Formula; Space group; Case; experiment; Method; Remark; Result
trigonal tin monophosphide; P-3m1; (11-20) slab, 4.2 Å thick layer; -; PBE; -; E_surf 0.44 J/m²
Cu3Al4; C2/m; neutral B interstitial, 35-atom cell; -; PBE; -; maximum host-atom displacement 0.413 angstrom
HfZrTi2O8; Pm; -; -; PBEsol; -; "a-axis length 6.213 angstrom; lattice parameter b 3.882 angstrom; cell parameter along the c axis 9.245 angstrom"
monoclinic MgCdCuO3; Cm; -; -; MACE-MPA-0 (machine-learned potential); -; average volume per atom 13.5 A^3/atom
monoclinic SnGeS2Se2; Pm; two-dimensional crystal, layer count 3; -; revPBE+D3(BJ); doubtful; electron affinity 5.33 eV
trigonal Ga3AlAs2Sb2; P3m1; (11-20) slab, 10.5 Å thick layer; -; PBE+D3; -; theoretical Eg^dir 0.993 eV
Ta2Nb4C3; C2/m; -; -; LDA; -; minimum interatomic distance 2.161 angstrom
CoAgSi4; R-3m; neutral Co-on-Si antisite (10-fold site), 24-atom cell, from the pure elements; -; PBEsol; -; formation energy E_f -0.15 eV
orthorhombic zinc silicate; Pbam; -; -; SevenNet-0 (machine-learned potential); without LO-TO splitting; highest phonon wavenumber at q = 0 (without LO–TO splitting) 770 cm-1
Fe3CoPdNi; Amm2; (010) surface, 3.6 Å film; -; PBEsol; -; "D(E) averaged from about 0.2 eV below to about 0.2 eV above EF 1.084 states/eV per atom; spin polarization around the Fermi energy -66.40 %; largest atomic spin magnetic moment 2.974 Bohr magnetons"
hexagonal manganese diboride; P6/mmm; -; ordered moment = 2.6 μB (for Mn, 77 K); PBE; -; "D(E) averaged from about 0.4 eV below to about 0.4 eV above EF 0.210 states/eV per atom; largest atomic spin magnetic moment 2.494 Bohr magnetons"
cubic Cs2PdF6; Fm-3m; (1 1 0) slab, 9.5 Å thick layer; -; PBE; -; theoretical Eg 2.00 eV
B20 PtGa; -; (0 0 1) slab, 7.5 Å thick layer; -; vdW-DF; -; WF 4.64 eV
rhombohedral Sb; R-3m; (0001) surface, 18.4 Å film; Sb (R-3m): work function = 4.55 eV (polycrystal, preferred literature value); r2SCAN+D3(BJ); -; WF 4.25 eV
rhombohedral Zn4Sn2SiGeO12; R3; -; -; r²SCAN; -; theoretical Eg 2.09 eV
trigonal tantalum nitride; P-3m1; neutral N monovacancy (VN), calculated in a cell of 36 atoms; -; r²SCAN; -; D(E) averaged from about 0.4 eV below to about 0.4 eV above EF 0.331 states/eV per atom